Computed values

rev-vdW-DF2 run on pristine Cu(111), ordered monolayer of the phosphonic acid C11H25O3P (R-PO(OH)2 → RPO3H* + ½ H2, R = undecyl), 3.64 molecules per nm², 1 per cell (remark: this kind of calculation missed its lab check; such changes were mostly too negative) finished: change in work function on coating = -1.00 eV